Task: estimate the rev-vdW-DF2//r²SCAN+rVV10 result for the reaction [C2H3O2]* + MoF6 → F* + [C2H3O2]MoF5 at a full inhibitor layer of acetic acid (bound by AcOH + OH* → C2H3O2* + H2O; 3.4 per nm²), less one molecule per cell, on amorphous SiO$_2$ surface with an OH density of 4.1 nm⁻² (surface cell area 1.45 nm²) (remark: not checked against measurements; from a constrained structure, not a true saddle; one patch of a glass that a learned potential made; the slab has a lower form).
Answer: transition-state energy referenced to the reactants at infinite separation 0.69 eV and reaction barrier from the adsorbed state 0.77 eV

Q: What does rev-vdW-DF2//r²SCAN+rVV10 give for the reaction Ti(NMe2)4 → C8H23N4Ti* + H* (by C-H scission; Ti(NMe2)4 = tetrakis(dimethylamido)titanium) at a full inhibitor layer of acetic acid (bound by AcOH → C2H3O2* + ½ H2; 7.6 per nm²) on bare Ru(0001) (1.57 nm² cell) (remark: not checked against measurements; from a constrained structure, not a true saddle; the inhibitors move aside, over an unknown barrier)?
A: The transition-state energy referenced to the reactants at infinite separation is 3.83 eV, the reaction barrier from the adsorbed state is 4.30 eV and the inhibitor-induced shift in transition-state energy (inhibited minus uninhibited surface, each at its best site) is 6.47 eV.

Task: estimate the rev-vdW-DF2//r²SCAN+rVV10 result for the reaction [C11H19O2]* + Hf(NMe2)4 → NMe2* + [C11H19O2]Hf(NMe2)3 (Hf(NMe2)4 = tetrakis(dimethylamido)hafnium) at a full inhibitor layer of 2,2,6,6-tetramethyl-3,5-heptanedione (enol) (bound by Hthd + NH2* → C11H19O2* + NH3; 1.7 per nm²), less one molecule per cell, on a-Si$_3$N$_4$ with 4.3 NH$_2$/nm² and 4.3 NH/nm² (surface cell area 1.16 nm²) (remark: not checked against measurements; from a constrained structure, not a true saddle; its edge-sharing tetrahedra may be unusually reactive; one patch of a glass that a learned potential made; other bonds change too; the reference layer relaxed to a lower form; the slab has a lower form).
Answer: transition-state energy referenced to the reactants at infinite separation 4.07 eV and reaction barrier from the adsorbed state 5.00 eV